Task: estimate the HSE06 result for substitutional selenium on the chlorine site (Se_Cl) (12-fold site) in hexagonal Ba2SrCl6 (P-62m, #189) (site fraction 1/36).
Answer: a-axis length 8.076 Å, c-axis length 4.513 Å, average distance from the impurity site to the 12 nearest atoms 3.454 Å and volumetric strain based on volume per atom 0.707 %

Task: estimate the r2SCAN result for substitutional tellurium on the silicon site (Te_Si) (site 4 of 5) in trigonal silicon carbide (SiC) (P3m1, #156) (site fraction 1/20).
Answer: a-axis length 3.106 Å, c-axis length 12.72 Å, average distance from the impurity site to the 4 nearest atoms 2.132 Å and volumetric strain based on volume per atom 2.851 %

Task: estimate the HSE06 result for monoclinic InAl5As6 (C2, #5).
Answer: a-axis length 5.750 Å, b-axis length 17.24 Å and c-axis length 5.750 Å

Q: What does r2SCAN give for substitutional gallium on the mercury site (Ga_Hg) (site 2 of 2) in monoclinic ordered Hg0.6Zn0.4Te (C2, #5) (site fraction 1/9)?
A: The a-axis length is 14.24 Å, the b-axis length is 6.392 Å, the c-axis length is 10.07 Å, the average distance from the impurity site to the 4 nearest atoms is 2.740 Å and the volumetric strain based on volume per atom is -0.059 %.

Task: estimate the r2SCAN result for Ni substituting for Cu in HfCu4Al (F-43m) (1 in 16).
Answer: a-axis length 6.869 Å, average distance from the impurity site to the 6 nearest atoms 2.436 Å and volumetric strain based on volume per atom -0.523 %

Task: estimate the r2SCAN result for substitutional indium on the magnesium site (In_Mg) in trigonal MgYCuP2 (P3m1, #156) (site fraction 1/9).
Answer: a-axis length 4.009 Å, c-axis length 6.903 Å, average distance from the impurity site to the 4 nearest atoms 2.550 Å and volumetric strain based on volume per atom 1.643 %

Task: estimate the PBEsol result for triclinic RhNi3Ag2 (P1, #1) (remark: doubtful: the cells may differ in a second way, such as a distortion that only some of them made, so their differences needn't come from the stated change).
Answer: a-axis length 2.679 Å, b-axis length 5.530 Å, c-axis length 5.646 Å, average nearest-neighbor distance 2.480 Å and average distance between Ni and its 12 nearest neighbours 2.621 Å

Q: What does HSE06 give for Cl substituting for S in Cs2SeS2 (Cmc21) (1 in 12)?
A: The a-axis length is 7.990 Å, the b-axis length is 11.07 Å, the c-axis length is 8.357 Å, the average distance from the dopant site to its nearest neighbor is 3.343 Å and the volumetric strain based on volume per atom is 0.653 %.

Task: estimate the r2SCAN result for InAlPSb (P2221).
Answer: a-axis length 6.024 Å, b-axis length 6.029 Å and c-axis length 6.006 Å

Q: What does r2SCAN give for orthorhombic ZrCoGe (Pnma, #62)?
A: The a-axis length is 6.543 Å, the b-axis length is 3.924 Å, the c-axis length is 7.172 Å, the density is 8.038 g/cc, the average nearest-neighbor distance is 2.502 Å and the smallest interatomic separation is 2.388 Å.

Task: estimate the r2SCAN result for substitutional silicon on the nitrogen site (Si_N) (site 1 of 5) in trigonal InAl5N5As (P3m1, #156) (site fraction 1/15).
Answer: a-axis length 3.320 Å, c-axis length 16.85 Å, average distance from the impurity site to the 4 nearest atoms 2.337 Å and volumetric strain based on volume per atom 4.697 %

Q: What does r2SCAN give for Ru2PtNiAl4 (R-3m)?
A: The a-axis length is 4.192 Å and the c-axis length is 20.57 Å.

Task: estimate the r2SCAN result for orthorhombic CdZn7Se2Te6 (Pmm2, #25).
Answer: a-axis length 4.284 Å, b-axis length 8.583 Å and c-axis length 12.10 Å

Task: estimate the r2SCAN result for tetragonal Rb2ZrBr6 (I4/m, #87).
Answer: a-axis length 7.567 Å and c-axis length 10.95 Å

Q: What does r2SCAN give for monoclinic In3AlN3P (Cm, #8)?
A: The a-axis length is 7.290 Å, the b-axis length is 7.158 Å, the c-axis length is 6.063 Å, the density is 5.688 g/cc, the average nearest-neighbor distance is 2.062 Å and the cell angle beta (conventional cell) is 124.9 degrees.

Q: What does r2SCAN give for Zr substituting for Nb (site 2 of 2) in Ti3Nb2Al2C3 (R3m) (25% Zr)?
A: The a-axis length is 3.106 Å, the c-axis length is 49.09 Å, the average distance from the impurity site to the 3 nearest atoms is 2.260 Å and the volumetric strain based on volume per atom is 2.037 %.